First-principles data

We ran r2SCAN+rVV10 on Ag2BeSiSe2S2 (P1, no. 1) and found that its bulk modulus is 70 GPa.
We ran r2SCAN+rVV10 on AlGeSbO6 (P42nm, no. 102) and found that its mean electron effective mass is 0.33 m_e.